{"formula": "TiNb₂Al₉", "sg": "C2/m, #12", "xc": "PBEsol", "heat of formation [eV/atom]": -0.42}
{"formula": "Mg₃NP", "sg": "Pnma, #62", "xc": "PBE", "heat of formation [eV/atom]": -0.76}